Calculated properties

hexagonal TlRbS2 (space group P-6m2) / r²SCAN / electron band mass 0.34 mₑ
CaGa2Se4 (space group P-42m) / PBEsol / electron band mass 0.19 mₑ
monoclinic ordered BeGeP1.5Sb0.5 (space group C2) / PBEsol+D3(BJ) / electron band mass 0.32 mₑ
hexagonal PdSrO3 (space group P63mc) / r²SCAN / electron band mass 1.74 mₑ
rhombohedral SnRbSb (space group R3m) / PBEsol (remark: doubtful: the gap is so narrow that the bands may be inverted) / electron band mass 0.08 mₑ
cubic BiRh4Zr4Sb3 (space group P-43m) / r²SCAN / electron band mass 1.58 mₑ
cubic Ag3CsBr4 (space group Pm-3m) / WC / electron band mass 0.21 mₑ
orthorhombic AlK3P2 (space group Ibam) / PBEsol / electron band mass 0.21 mₑ
orthorhombic Ga2SeTe2 (space group Imm2) / HLE17 / electron band mass 0.20 mₑ
ZnAlAsS (space group R3m) / mBEEF (remark: doubtful: the cell isn't fully relaxed) / electron band mass 0.21 mₑ
orthorhombic ordered Ga1.5Al0.5NP (space group Amm2) / HSE06 / electron band mass 0.15 mₑ
CdMgZn3STe4 (space group Cm) / PBEsol / electron band mass 0.11 mₑ
cubic NaK2As (space group F-43m) / r²SCAN / electron band mass 0.15 mₑ
triclinic SnAgCuBaS3Se (space group P1) / PBEsol+D3(BJ) / electron band mass 0.27 mₑ
tetragonal ordered Rb1.5K0.5O (space group P-4m2) / PBEsol / electron band mass 0.35 mₑ
orthorhombic GaB2P3 (space group Imm2) / LDA / electron band mass 0.32 mₑ